Formula & Symmetry & System & Functional & Remark & log10 of the bromine solubility (atoms per host atom) at 100 °C & log10 of the bromine solubility (atoms per host atom) at 400 °C & log10 of the bromine solubility (atoms per host atom) at 800 °C \\
\hline
Mo3Si & Pm-3n & interstitial Br, under 1 bar each of HBr and H2, if no compound forms & r2SCAN meta-GGA & not checked against measurements; the small cell strains the interstitial, raising its energy & -149.2 & -85.1 & -55.3 \\
OsAl & Pm-3m & interstitial Br, under 1 bar each of HBr and H2, if no compound forms & r2SCAN meta-GGA & not checked against measurements; the small cell strains the interstitial, raising its energy & -125.5 & -72.0 & -47.1 \\
MoN & Pnma & point defect Brᵢ, Br kicks out one N and occupies its site, Br₂ partial pressure of 1 bar, neglecting compound formation & r2SCAN meta-GGA & not checked against measurements; the defect's cell may have distorted, which slightly raises its energy; the small cell strains the interstitial, raising its energy & -113.0 & -65.0 & -42.6 \\
AuAl₂ & Fm-3m & point defect Brᵢ, p(Br₂) = 1 bar, compound formation neglected & r2SCAN meta-GGA & not checked against measurements; the lowest interstitial has a host atom off its site, which may take a high barrier to reach; in the undisturbed crystal it would dissolve less, bind to vacancies much more strongly and perhaps move faster & -44.2 & -26.2 & -17.8 \\
IrAl & Pm-3m & interstitial Br, under 1 bar of Br2, if no compound forms & r²SCAN+rVV10 on rescaled r²SCAN geometries & not checked against measurements; the real crystal is probably full of vacancies, unlike this ideal one; the small cell strains the interstitial, raising its energy & -153.4 & -86.9 & -56.0 \\